We ran HISS on a vacant O site near the interface of the Hf0.5Zr0.5O2/SiO2 stack on the (001) face of Si (0.1 Å into the amorphous Hf0.5Zr0.5O2 from interface 2, the first interface of SiO2 with Hf0.5Zr0.5O2, total charge +1, reaction: H in the O vacancy → the vacancy + H on a nearby anion) (remark: one path at one site in one model; not checked against measurements) and found that its forward activation energy is 2.02 eV.
We ran r2SCAN on r2SCAN+rVV10 geometries on a free-standing (0001) film of 8 cation layers cut from layered hexagonal (P63/mmc) AlN (indexed on a 3.3 × 3.3 × 4.1 Å cell, bare) (remark: not checked against measurements) and found that its γ_surf (mean of both faces) is 0.96 J/m2, its energy difference ΔE relative to the bulk P63mc wurtzite polymorph is 362.4 meV per cation, its energy of the crystal that it was cut from relative to the bulk wurtzite (P63mc) phase is 221.8 meV per cation and its absolute difference in E_vac between the top and bottom surfaces is 0.00 eV.
We ran PBE0-D3(BJ)//ωB97X-D3(BJ) on the reaction SiFCl(g) + e⁻ → SiF(g) + Cl⁻(g) (remark: not checked against measurements) and found that its thermochemical threshold E_th(0 K) is 1.08 eV.
When the reaction Al* + 3 F* + H2(g) → Al vacancy + AlHF2(g) + HF(g) at a top Al atom (originally bonded to 5 F) on amorphous AlF3 (1.39 nm² cell) is calculated with HSE06-D3(BJ)//r2SCAN+rVV10 (remark: r2SCAN+rVV10 missed its lab check on which materials etch; one site of one small amorphous model), the overall reaction energy, normalized per atom removed is 5.37 eV.
When the band of the bend of CH bonded to two C and Hf (mixed with the C-C stretch of CH bonded to two C and Hf; the 3rd highest in wavenumber of 6 such; 2 modes per cell) at the reacting site after the step O-H* + O-Hf(C5H5)(NMe2)2* → (O)2Hf(C5H5)(NMe2)* + HNMe2 (earlier: HfCp(NMe2)3 binds at O-H and loses NMe2 as HNMe2) on amorphous SiO2 with 4.1 OH per nm² (1.5 nm² cell) is calculated with r2SCAN+rVV10 (remark: such values missed their lab check in r2SCAN+rVV10; one small patch, and a learned potential made the glass; the product may have lower forms), the intensity-weighted centroid of the harmonic frequencies is 1088 cm⁻¹.
We ran r2SCAN ΔSCF on a Zn atom (neighbours O at 1.92, 2.03 and 2.18 Å; H at 1.67 Å; nearest metal Zn at 3.07 Å; 1.67 Å from the defect) at interstitial H (charge -1; as H on metal; nearest metals Zn at 1.7 Å, Zn at 1.7 Å, In at 2.6 Å, Ga at 3.3 Å and Zn at 3.3 Å) in glassy InGaZnO4 (remark: not checked against measurements; a learned potential made the glass; usually not the lowest form at this charge; without the cell's charged background, about 0.2 eV higher per unit of positive charge) and found that its ΔE_B(Zn 2p) with respect to the pristine-film Zn average is 0.08 eV.
We ran r2SCAN on HSE06 geometries on vanadium in an interstitial position in c-elemental silicon (charge 0, spin 5/2, about Td symmetry, nucleus: Si with 4 Si at 2.36 Å, 6.09 Å from the atom with the most spin, mean of 24 alike) (remark: the ground state is unsure; the isotropic part lacks core polarization) and found that its isotropic hyperfine constant a(²⁹Si) is -2.54 MHz and its axial spin-dipolar term b of the ²⁹Si A-tensor (A∥ = a_iso + 2b) is -0.16 MHz.
When a surface Ru vacancy on Al/Ru-terminated Ru2Al3(110) (Os2Al3 structure) (non-reconstructed surface) is calculated with RPBE (remark: the same calculation in r2SCAN missed its lab check on pure metals' adatoms; this ideal face wouldn't be stable in equilibrium; uses lower magnetic states in which it wasn't relaxed), the migration energy along [-110] is 1.70 eV and the E_a of diffusion ∥ [-110], formation energy included, stoichiometric crystal at 300 °C is 2.18 eV.
When a Ga atom (bonded to 5 O at 1.79 to 2.22 Å) in amorphous gallium-zinc oxide (5:1 Ga:Zn) (melt-quench model no. 1, without defects) is calculated with r2SCAN with semicore states (remark: such values missed their lab check; a learned potential made the glass; the sign means little, as η is near 1), the ⁷¹Ga C_Q is -25.8 MHz.
When the reaction Ir(MeCp)(chd)* → Ir(cyclo[C(CH2)CHCHCHCH])(chd)* + H* on Ir(111) (chd: 1,3-cyclohexadiene) is calculated with RPBE//rev-vdW-DF2, the saddle-point energy with respect to the gaseous reactant is 1.11 eV.
When a surface O atom (bonded to 4 Mg, and to Ti of the adsorbate; 0.5 Å above the adsorbate-free surface's top heavy atom) beside intact adsorbed TiCl4 on pristine MgO(100) (θ = 0.71 nm⁻²) is calculated with HSE06 ΔSCF on r2SCAN+rVV10 geometries (remark: its lab check passed, but had no case like this; a bond of the surface opens), the O 1s XPS peak position on a binding-energy scale zeroed at the adsorbate-free surface's vacuum level and calibrated with one measured line is 535.85 eV and the E_B(O 1s) − E_B(substrate O 1s) is 2.16 eV.
When a parallel bilayer of WS2 sliding from AbA BcB to AbA CaC stacking (sites lettered from the bottom, anions in capitals) is calculated with DFT-LDA (remark: not checked against measurements), the C11 (2D, monolayer) is 158.4 N/m and the C12 (2D, monolayer) is 32.1 N/m.